## rock-salt HgTe (space group Fm-3m)
PBEsol+SOC results
density of states N(E) averaged over approximately EF ± 0.4 eV: 0.554 states/eV per atom

## CsRbBr2Cl4 (space group P-3m1), 3 + 3 superlattice
r2SCAN results
E_f: -1.3 eV atom⁻¹

## Al3CoMoRh (space group Pmma, orthorhombic), 2 + 2 superlattice
PBEsol results
E_f: -0.6 eV atom⁻¹

## Ag2HfHgLi2 (space group Cm, monoclinic)
PET-MAD-S 1.6 (machine-learned potential) results
remark: doubtful: it relaxed to a cell whose proportions differ from the given one's by over 8%
average volume per atom: 18 Å^3/atom